Calculations on TiIrP in F-43m with AM05 yield an effective mass of electrons of 0.55 m0.
With PET-OMat-S (machine-learned potential), we obtain for rhombohedral TlSrSCl in R3m, no. 160 a mean atomic volume of 32.5 Å³/atom.